Simulation summary

| Compound | Symmetry | System | Functional | Remark | Result | measured |
|---|---|---|---|---|---|---|
| rhombohedral Sc₂O₃ | No. 167 | under uniaxial strain of -2% in the [0001] direction | PBEsol | - | strain-induced change in total energy 2.925 meV per atom; stress along the uniaxial loading direction (positive for tension) -3.818 GPa | - |
| trigonal MgCdSSe | No. 156 | - | PBE | - | E_form -0.96 eV/atom | - |
| SnGeS2Se2 | - | sheet | PBEsol | - | computed band gap E_g 0.22 eV | - |
| monoclinic ReZnS₄ | No. 10 | at the lattice parameters of CrReS₄ | PBEsol | - | density of states within about 0.2 eV of the Fermi energy 0.331 states/eV per atom | - |
| monoclinic ZrHf₂S₆ | No. 12 | ε_biax = -0.5% in the (001) plane | PET-OMAD-S+D3(BJ) (machine-learned potential) | - | strain-induced change in total energy 0.538 meV per atom; mean biaxial stress (tension positive) -0.821 GPa | - |
| tetragonal SnCs₂BrClI₄ | No. 107 | ε_biax = +1.5% in the (001) plane | LDA | - | volume 36.1 A^3/atom | - |
| monoclinic NiCo₂Al | No. 11 | at the lattice parameters of IrCo₂Ni | PBEsol | - | average nearest-neighbor distance 2.438 Å; avg. NN distance at the Al site (12 neighbors) 2.580 Å | - |
| tetragonal TiZrHf₂Se₈ | No. 82 | - | PBE | doubtful: the gap is so narrow that the bands may be inverted | m_e* 1.30 m0 | - |
| zinc-blende ZnS | No. 216 | - | GW (G0W0 from PBE) | - | computed band gap E_g 3.13 eV | band gap = 3.6 eV (sphalerite, at Γ) |
| trigonal VGaC₂ | No. 156 | +4.5% uniaxial deformation along [0001], cell otherwise fixed | PBEsol | - | stress along the uniaxial loading direction (positive for tension) 3.949 GPa | - |
| monoclinic ordered Hf₀.₄Zr₀.₆O₂ | No. 12 | +3% [001]/[010] shear strain | PBEsol | - | m_e* 0.82 m0 | - |
| AlB2-type VB2 | P6/mmm | - | r²SCAN | - | density of states within about 0.2 eV of the Fermi energy 0.380 states/eV per atom; mean carrier speed at the Fermi energy 5.102 10⁵ m/s | - |
| YScInN3 | P-3m1 | +3% biaxial strain in the (0001) plane, other dimensions held | PBE | - | average nearest-neighbor distance 2.388 Å; minimum distance from N to its nearest neighbors 2.331 Å; longest N bond length in the first coordination shell 2.455 Å | - |
| cubic ZrSi | No. 225 | - | SevenNet-l3i5 (machine-learned potential) | - | B_0 132 GPa | - |
| hexagonal VHf | No. 187 | - | PET-OMat-S (machine-learned potential) | without LO-TO splitting | maximum zone-center phonon frequency (no LO-TO splitting) 227 cm-1 | - |
| monoclinic Zn₂HgCdTe₄ | No. 8 | +3% uniaxial deformation along [010], cell otherwise fixed | PBE | doubtful: the gap is so narrow that the bands may be inverted | m_e* 0.03 m0 | - |
| Cs2NiSb2 | Cmcm | - | PBE | - | maximum spin magnetic moment on a single atom 0.000 μB | - |
| Ta3VC4 | Pmmm | - | PET-OMAD-S (machine-learned potential) | - | lowest optical phonon frequency at Γ (imaginary shown as negative) 66.77 cm-1 | - |
| monoclinic SiO₂ | No. 15 | under uniaxial strain of -0.75% in the [100] direction | PBEsol | - | m_e* 0.55 m0 | SiO2 (amorphous): electron mass = 0.5 m_e (film, tunnelling effective mass, thermally grown thin oxide, Fowler-Nordheim tunnelling) |
| B2 PdAl | - | under uniaxial strain of -0.8% in the [110] direction | r²SCAN | - | density of states within about 0.2 eV of the Fermi energy 0.296 states/eV per atom | - |
| monoclinic TaLaO₄ | No. 15 | at the lattice parameters of YTaO₄ | PBE | - | θ_D from the mean sound velocity 415.0 K | - |
| orthorhombic Pt₂Ni₄Si₃ | No. 38 | +1% uniaxial deformation along [010], cell otherwise fixed | MACE-MPA-0 (machine-learned potential) | - | strain-induced change in total energy 1.058 meV per atom; stress along the uniaxial loading direction (positive for tension) 2.648 GPa | - |
| tetragonal TaVC₂ | No. 123 | - | PBE | without LO-TO splitting | maximum zone-center phonon frequency (no LO-TO splitting) 676 cm-1 | - |
| SnSe₂ | - | 2D slab, in-plane ε_xx = ε_yy = -1.5% | PBE | - | ionization potential (IP) 5.90 eV | - |